Simulation summary

[r2SCAN+rVV10] monoclinic Cu₂MnSnTeSe₃ in Cm: elastic modulus c46 = -0.4 GPa
[DFT-r2SCAN] monoclinic La₂Mg₃Cu₂ in C2/m: elastic modulus c11 = 64.8 GPa, elastic modulus c12 = 46.6 GPa, elastic modulus c13 = 29.2 GPa, elastic modulus c22 = 76.8 GPa, elastic modulus c23 = 29.2 GPa, elastic modulus c33 = 87.6 GPa
[DFT-r2SCAN] tetragonal Ag₂NiVS₄ in P4̄2m: elastic modulus c11 = 56.6 GPa, elastic modulus c12 = 15.4 GPa, elastic modulus c13 = 15.4 GPa, elastic modulus c33 = 84.3 GPa, elastic modulus c44 = 9.1 GPa, elastic modulus c66 = 5.9 GPa
[r2SCAN+U] orthorhombic Gd₃MoO₇ in P2₁2₁2₁: elastic modulus c11 = 154 GPa, elastic modulus c12 = 79.5 GPa, elastic modulus c13 = 64.4 GPa, elastic modulus c22 = 260 GPa, elastic modulus c23 = 135 GPa, elastic modulus c33 = 220 GPa